When Ca3Y2Pt4 in P21/c is calculated with DFT-r2SCAN, the states at the Fermi level per eV per atom of its element (Ca 3d) is 0.27, the states at the Fermi level per eV per atom of its element (Y 4d) is 0.63 and the states at the Fermi level per eV per atom of its element (Pt 5d) is 0.10.
When Sr2InSn6 in Immm, no. 71 is calculated with DFT-r2SCAN, the nearest neighbours (Sn–Sn) is 2.91 Å, the nearest neighbours (In–Sn) is 3.00 Å and the nearest neighbours (Sr–Sn) is 3.45 Å.